Computed values

1. orthorhombic Fe4Pt3Ni in Pmmm, No. 47, with the lattice vectors of Fe4Co3Ni: PBEsol N(E) within ~0.2 eV of E_F 1.374 states/eV per atom, spin polarization near the Fermi level -50.72 %, largest on-site spin moment 2.451 μ_B, magneto-crystalline anisotropy energy per atom (positive values indicate an easy axis) 0.176 meV per atom, MAE density (easy axis if positive) 2.567 MJ/m³, μ_orb of the most magnetic element 0.040 μ_B
2. A15 Zr3Au in Pm-3n, +3% biaxial strain in the (111) plane: rev-vdW-DF2 N(E) within ~0.2 eV of E_F 1.077 states/eV per atom
3. hexagonal LaGa2 in P6/mmm, No. 191: MS2 N(E) within ~0.2 eV of E_F 0.528 states/eV per atom, average Fermi velocity 4.827 10⁵ m/s
4. monoclinic Bi2Te3 in C2/m, No. 12, under 1.5 GPa: rev-vdW-DF2 N(E) within ~0.2 eV of E_F 0.079 states/eV per atom